{"compound": "BaMgHfSe4", "space_group": "P4/nbm", "method": "DFT-r2SCAN", "theoretical density [g/cc]": 4.789, "nearest-neighbor distance averaged over all atoms [Å]": 2.663, "unit-cell edge length a [Å]": 8.283, "cell parameter along the c axis [Å]": 6.630, "mean distance between the hafnium site and the 4 closest atoms [Å]": 2.512}
{"compound": "ordered MgAgGaSe₁.₅S₁.₅", "space_group": "P1, triclinic", "method": "optPBE-vdW", "electron effective mass m* [m_0]": 0.14}
{"compound": "Au5GeSb", "space_group": "P4/mmm", "method": "DFT-PBEsol", "ΔEf [eV per atom]": 0.03}
{"compound": "Ba2 Cr1 Nb1 O5 S1", "space_group": "I4mm, tetragonal", "method": "DFT-PBEsol", "remark": "not the ground state; without LO-TO splitting", "maximum zone-center phonon frequency (no LO-TO splitting) [cm-1]": 672}
{"compound": "BaYAu2", "space_group": "P4/mmm", "method": "DFT-PBEsol", "frequency of the lowest Γ-point optical mode (negative values denote imaginary frequencies) [cm-1]": 54.14, "phonon contribution to the basal-plane electrical resistivity at 300 K [micro-ohm cm]": 30.16, "ρph(300 K) along c [micro-ohm cm]": 27.98, "electron-phonon interaction constant lambda": 0.522, "300 K electron mean free path [nm]": 4.592}
{"compound": "B1 Br2 Mg2 O3 Rb1", "space_group": "R32, rhombohedral", "method": "DFT-r2SCAN", "static εr": 4.2}
{"compound": "Ir1 O6 Ru1 Sr1", "space_group": "P312, trigonal", "method": "optB88-vdW", "calculated bandgap energy [eV]": 0.00}
{"compound": "Ta5Pd2", "space_group": "I4/mmm", "system": "+1.6% biaxial strain in the (001) plane", "method": "DFT-HSE06", "DOS within ~0.2 eV of EF [states/eV per atom]": 0.718, "total energy per atom referenced to zero strain [meV atom⁻¹]": 8.223, "avg. in-plane stress (+ = tension) [GPa]": 4.402}
{"compound": "ordered Mg₀.₇₅Zn₀.₂₅Se", "space_group": "R-3m, rhombohedral", "method": "DFT-r2SCAN", "ΔEf [eV per atom]": -1.22}
{"compound": "Al2 Be2 N1 P5 Si2", "space_group": "P1, triclinic", "method": "DFT-PBEsol", "remark": "doubtful: differences from other cells or methods may come from unequal k-meshes, smearings or other settings", "⟨ε∞⟩": 9.999}
{"compound": "methane (CH₄)", "space_group": "I-43m, cubic", "system": "pressurized to 1.5 GPa", "method": "HSE06+BSE", "lowest direct exciton binding energy [eV]": 1.660, "energy of the first bright exciton [eV]": 8.135, "BSE refractive index at 589 nm": 1.600}
{"compound": "Al2 Pd1", "space_group": "Fm-3m, cubic", "method": "rSCAN", "DOS within ~0.2 eV of EF [states/eV per atom]": 0.368, "average vF [10⁵ m/s]": 11.07}